Computed values

crystal; space group; case; theory; remark; result
orthorhombic Ni2PdPt2Fe5; Pmmm; (110) facet, 4.3 Å film; r2SCAN; doubtful: it includes the strain energy of another functional's geometry; specific surface energy 1.93 J m-2
monoclinic AuCu3Co3Sc2; Cm; -; r2SCAN; doubtful: the cell and its end members may not have kept one structure; mixing enthalpy with respect to Fmmm Sc2Co3Cu4 and Fmmm Sc2Co3Au4 -18.57 meV/atom